At the GGA-PBE level, a substitutional silicon impurity at the antimony site (Si_Sb) in GeSb₂Te₄ (GST124) [R-3m] (1 in 8) (remark: doubtful: it includes the strain energy of another functional's geometry) shows a substitutional energy of 0.50 eV.